Simulation summary

ZnCuY2As2O2 (P-4m2), (110)-plane biaxial strain: +1.6%; PBEsol; electronic density of states near the Fermi level (within about 0.2 eV): 0.185 states/eV per atom; strain energy: 3.920 meV atom⁻¹; avg. in-plane stress (+ = tension): 2.334 GPa
intermetallic Mn4GaAl (Cmmm); HSE06; electronic density of states near the Fermi level (within about 0.2 eV): 0.555 states/eV per atom
intermetallic Au3Ag (Cmmm); PBEsol; electronic density of states near the Fermi level (within about 0.2 eV): 0.296 states/eV per atom; average band velocity magnitude at EF: 11.60 10⁵ m/s; free-carrier plasma energy averaged over all directions: 8.622 eV; ρ0λ averaged over transport directions: 8.662 10⁻¹⁶ Ω m²
intermetallic AuCu (Pmmn); r2SCAN+SOC (remark: doubtful: it relaxed to a cell whose proportions differ from the given one's by over 8%); electronic density of states near the Fermi level (within about 0.2 eV): 0.258 states/eV per atom; average band velocity magnitude at EF: 10.04 10⁵ m/s
intermetallic Hf4NiZn (Cmmm), using the Hf4PdZn cell parameters; BLYP; electronic density of states near the Fermi level (within about 0.2 eV): 0.574 states/eV per atom
Sc2Cu2Zn (Immm); PBEsol; electronic density of states near the Fermi level (within about 0.2 eV): 0.831 states/eV per atom; modulus of rigidity (Hill average): 33.15 GPa; Hill Young's modulus EH: 89.47 GPa; free-carrier plasma energy averaged over all directions: 3.946 eV; ρ0λ averaged over transport directions: 11.52 10⁻¹⁶ Ω m²; Hill-averaged Poisson ratio: 0.349
intermetallic NbTi2Mo5 (I4/mmm); r2SCAN+SOC; electronic density of states near the Fermi level (within about 0.2 eV): 1.045 states/eV per atom
iron aluminum silicide (FeAl2Si) (P63/mmc); r2SCAN-L; electronic density of states near the Fermi level (within about 0.2 eV): 0.329 states/eV per atom
Hf2TaSi6 (C222); r2SCAN; electronic density of states near the Fermi level (within about 0.2 eV): 0.248 states/eV per atom
VFeB2 (Amm2), at 10 GPa; HSE06; electronic density of states near the Fermi level (within about 0.2 eV): 0.232 states/eV per atom; spin polarization near EF: 10.37 %; maximum atom-resolved spin moment: 2.725 μB
Zr2CS MAX phase (P63/mmc), (10-10)-plane biaxial strain: -3%; PBEsol; electronic density of states near the Fermi level (within about 0.2 eV): 0.176 states/eV per atom; strain energy: 32.59 meV atom⁻¹; avg. in-plane stress (+ = tension): -11.85 GPa
intermetallic BaPt2Al2 (I4/mmm), using the BaPt2Zn2 cell parameters; PBEsol; electronic density of states near the Fermi level (within about 0.2 eV): 0.539 states/eV per atom; free-carrier plasma energy averaged over all directions: 5.330 eV; unscreened plasma energy in the basal plane: 5.776 eV; ħω_p,c: 4.301 eV; ρ0λ averaged over transport directions: 11.71 10⁻¹⁶ Ω m²; ρ0λ within the basal plane: 9.914 10⁻¹⁶ Ω m²
CuY2ScN (P4/mmm); sX-LDA; electronic density of states near the Fermi level (within about 0.2 eV): 0.532 states/eV per atom
Sc2AsTe (P63/mmc); optB88-vdW; electronic density of states near the Fermi level (within about 0.2 eV): 0.568 states/eV per atom
intermetallic La4RuZn (Cmmm); HSE06; electronic density of states near the Fermi level (within about 0.2 eV): 1.200 states/eV per atom
AlB2-type VB2 (P6/mmm), shear strain of +4.5% between the [0001] and [1-100] directions; HSE06; electronic density of states near the Fermi level (within about 0.2 eV): 0.300 states/eV per atom; average band velocity magnitude at EF: 6.231 10⁵ m/s; strain energy: 12.39 meV atom⁻¹; shear component of the stress tensor: 11.50 GPa
Ti2ZrVGe2 (P-4m2), -1.5% biaxial strain in the (001) plane, other dimensions held; HSE06; electronic density of states near the Fermi level (within about 0.2 eV): 0.623 states/eV per atom; strain energy: 7.700 meV atom⁻¹; avg. in-plane stress (+ = tension): -5.097 GPa
Sr4Cd (Pm-3m); vdW-DF2; electronic density of states near the Fermi level (within about 0.2 eV): 1.547 states/eV per atom
intermetallic NbRuZn (P63/mmc); r2SCAN; electronic density of states near the Fermi level (within about 0.2 eV): 1.234 states/eV per atom; free-carrier plasma energy averaged over all directions: 3.889 eV; unscreened plasma energy in the basal plane: 3.542 eV; ħω_p,c: 4.504 eV; ρ0λ averaged over transport directions: 9.004 10⁻¹⁶ Ω m²; ρ0λ within the basal plane: 11.88 10⁻¹⁶ Ω m²
intermetallic Ti3Ru (Cmcm); sX-LDA; electronic density of states near the Fermi level (within about 0.2 eV): 0.738 states/eV per atom
intermetallic Ni3Sn (P63/mmc), +2.4% strain applied along the [1-100] axis; BEEF-vdW; electronic density of states near the Fermi level (within about 0.2 eV): 0.657 states/eV per atom; strain energy: 4.244 meV atom⁻¹; longitudinal stress in uniaxial tension (+) or compression (−): 4.212 GPa
ruthenium palladium phosphide (RuPdP) (P4/nmm); r2SCAN+rVV10; electronic density of states near the Fermi level (within about 0.2 eV): 0.655 states/eV per atom
calcium gallium silicide (CaGaSi) (Imma); HSE06; electronic density of states near the Fermi level (within about 0.2 eV): 0.288 states/eV per atom
Sn2Si2CGe3 (Amm2); SCAN (remark: doubtful: the k-mesh, or the interpolation on it, may be too coarse); electronic density of states near the Fermi level (within about 0.2 eV): 0.116 states/eV per atom
full-Heusler VGaFe2; PBEsol; electronic density of states near the Fermi level (within about 0.2 eV): 0.145 states/eV per atom
WNi2 (Immm); WC; electronic density of states near the Fermi level (within about 0.2 eV): 0.605 states/eV per atom; average band velocity magnitude at EF: 4.140 10⁵ m/s
tungsten niobium germanide (WNbGe2) (P-6m2); r2SCAN; electronic density of states near the Fermi level (within about 0.2 eV): 0.559 states/eV per atom; average band velocity magnitude at EF: 4.228 10⁵ m/s; free-carrier plasma energy averaged over all directions: 4.731 eV; unscreened plasma energy in the basal plane: 4.385 eV; ħω_p,c: 5.356 eV; ρ0λ averaged over transport directions: 11.59 10⁻¹⁶ Ω m²
intermetallic Hf2RuAu (Fm-3m); r2SCAN; electronic density of states near the Fermi level (within about 0.2 eV): 0.737 states/eV per atom; average band velocity magnitude at EF: 4.925 10⁵ m/s
intermetallic TaMoRhPt (Pmmm); HSE06; electronic density of states near the Fermi level (within about 0.2 eV): 0.312 states/eV per atom; average band velocity magnitude at EF: 9.085 10⁵ m/s
Al (P-62m); PBEsol (remark: doubtful: the k-mesh, or the interpolation on it, may be too coarse); electronic density of states near the Fermi level (within about 0.2 eV): 0.405 states/eV per atom
MnAsS4 (C2/m); r2SCAN; electronic density of states near the Fermi level (within about 0.2 eV): 0.163 states/eV per atom; spin polarization near EF: -9.90 %; maximum atom-resolved spin moment: 2.803 μB
intermetallic RuPdInGa (Pmmm); BEEF-vdW; electronic density of states near the Fermi level (within about 0.2 eV): 0.422 states/eV per atom; average band velocity magnitude at EF: 5.191 10⁵ m/s; free-carrier plasma energy averaged over all directions: 4.730 eV; ρ0λ averaged over transport directions: 13.93 10⁻¹⁶ Ω m²